DFT results

vacuum-separated HfO2 (100) slab containing 6 cation planes and constructed from the antipolar orthorhombic structure (space group Pbca), (a, b, c) = (10.0, 5.2, 5.0) Å for indexing, 2:1 Cl-for-O exchange on both faces, 1 O replaced per face per 26 Å² cell by r2SCAN+rVV10 (remark: not checked against measurements) → average Bader charge per cation in cation layer 1 from each surface, both sides averaged 2.56 e, average Bader charge per cation in cation layer 2 from each surface, both sides averaged 2.66 e, average Bader charge per cation in cation layer 3 from each surface, both sides averaged 2.66 e
a 3-layer stack of InSe in AbbA BccB AbbA stacking, sites lettered from the bottom, anions in capitals by optB86b-vdW (remark: not checked against measurements) → E_VBM − E_vac (top side) -5.674 eV, CBM energy referenced to the top-surface vacuum level -4.882 eV
Hf/1H-MoS2 free-standing monolayer with a four-S vacancy cluster made of two adjacent empty columns (one Hf atom), as-landed position, N_sheet = 77 with PBC by r2SCAN+rVV10 → highest occupied molecular orbital (HOMO) energy with respect to the vacuum on the atom's side of the sheet -5.52 eV, lowest unoccupied level relative to vacuum on the atom side -4.67 eV
aqueous cleavage of the Si-O bond of Si(OH)3-OH by H2O2 (keeping its O-O bond), 3 additional explicit water molecules, 1 M etchant, associative mechanism by ωB97M-V/SMD//B3LYP-D4 (remark: this method missed its lab check; in ωB97M-V/SMD it lies below a neighboring minimum, so is no barrier from that side) → Gibbs free energy of the first transition state (Si-O bond formation and H transfer) relative to the separated reactants at 25 °C 72.9 kJ mol⁻¹, relative Gibbs energy of TS2 (hydrogen transfer, 25 °C, separated reactants as zero) 72.4 kJ mol⁻¹
AlHCp adsorbed on Al/Ir-terminated IrAl(110) by rev-vdW-DF2 → Al–H bond length in the adsorbate 1.59 Å
Ru4 cluster adsorbed on monolayer MoS2, lowest-energy geometry found, no chemical reaction with the support by DFT (PBEsol) (remark: the same calculation in r2SCAN+rVV10 missed its lab check) → binding energy per atom relative to isolated adatoms (positive = bound) 1.29 eV, binding energy of one atom to the rest of the adsorbed cluster, relative to an isolated adatom (positive if bound) 1.79 eV, ΔE per atom relative to bulk metal 2.72 eV, binding energy per atom relative to free atoms (positive = bound) 5.05 eV
Ru-Al compound RuAl (Pm-3m), Al_i by DFT (PBEsol) (remark: the same calculation in r2SCAN missed its lab check on diffusion in compounds; its lowest form is Al on Ru's site plus Ru interstitial; a lower path may exist; uses lower magnetic states in which it wasn't relaxed) → activation energy for migration 0.27 eV, activation enthalpy of diffusion, ΔH_f + ΔH_m, at stoichiometry and 300 °C 5.83 eV, energy of the migration saddle point above the unreconstructed defect configuration 0.27 eV
wurtzite AlN with 25% Zn and 8.33% Mo on the cation sublattice, σ = 0, single SQS configuration, Al32Zn12Mo4N48 by DFT (PBEsol) (remark: not checked against measurements) → unit-cell edge length a 3.173 Å, lattice constant c 5.080 Å
gas-phase dissociation BBr3(NCMe) → BBr3 + MeCN, NCMe: acetonitrile by B2GP-PLYP-D3(BJ)//ωB97X-D3(BJ) (remark: not checked against measurements) → 0 K bond dissociation energy 0.48 eV
Ga2O3 (amorphous), O atom (bonded to 3 Ga; 3.42 Å from the defect) at an O vacancy holding one H (charge -1; as H on metal; the missing O was bonded to 3 Ga; nearest metals Ga at 1.1 Å, Ga at 1.6 Å, Ga at 2.5 Å, Ga at 3.1 Å and Ga at 3.4 Å) by r2SCAN meta-GGA (remark: not checked against measurements; a learned potential made the glass; metals trap two of the electrons, and in HSE06 such forms are almost never as stable as charge +1; without the cell's charged background, about 0.2 eV higher per unit of positive charge; with the core hole its sign may differ) → O 1s binding energy shift in the initial-state approximation, relative to the O mean in the pristine film 0.37 eV, change in the atom's initial-state O 1s binding energy on introducing the defect 0.08 eV
B1 MgO, Ga_Mg, q = +1 by PBEsol (partly with r2SCAN force constants) + T-matrix (remark: not checked against measurements; the defect's scattering is probably a little low; a weak resonance can come from the cell's size) → ν_res for phonon scattering 5.5 THz
C adlayer on the Si-terminated Mo3Si(110) surface, 1.35 nm² of surface per periodic cell by r2SCAN+rVV10//rev-vdW-DF2 (remark: not checked against measurements; the surface itself rearranges) → integral formation energy per adsorbate at 8.9 nm⁻², CH4(g)/H2(g) references 2.20 eV, integral formation energy per adsorbate at 9.6 nm⁻², CH4(g)/H2(g) references 2.24 eV, integral formation energy per adsorbate at 10.3 nm⁻², CH4(g)/H2(g) references 2.27 eV, integral formation energy per adsorbate at 11.1 nm⁻², CH4(g)/H2(g) references 2.28 eV, integral formation energy per adsorbate at 12.6 nm⁻², CH4(g)/H2(g) references 2.37 eV
a-InGaZnO (In:Ga:Zn = 3:1:1), O atom (bonded to 2 In and 1 Ga at 1.84 to 2.11 Å), no defects, quench #3 by LAK on r2SCAN geometries (remark: such values missed their lab check; a learned potential made the glass) → electric quadrupole coupling constant C_Q of the O-17 nucleus 4.12 MHz
gas-phase dissociative electron attachment e⁻ + Te(NMe2) → Te + NMe2⁻ by CCSD(T)//ωB97X-D3(BJ) (remark: not checked against measurements) → E_th (thermochemical, 0 K) 1.34 eV
surface reaction SiOC(CF3)(CHC(CF3)(O))(ads) → hfac(ads) + Si(ads) on Ir(211), hfac: hexafluoroacetylacetonate by rev-vdW-DF2 → transition-state O–Si bond length for the bond being broken 2.21 Å, abs(ν_imag) at the TS, rigid slab 77 cm^-1, net adsorbate charge at the transition state from Bader analysis 0.21 e, zero-point energy contribution to the forward activation barrier -0.04 eV
amorphous SiO2 on amorphous InGaZnO4 (model 2), O atom (bonded to 2 Si at 1.59 to 1.62 Å with an angle of 133°; 4.9 Å from the defect's centre; 4.7 Å into the amorphous SiO2 from the interface) at an O vacancy (charge 0; 4.4 Å into the amorphous SiO2 from the interface) in a stack by r2SCAN ΔSCF on HSE06 geometries (remark: atoms' shifts narrowly missed their lab check; one small model of the interface) → defect-induced shift in the O 1s binding energy of the same atom 0.03 eV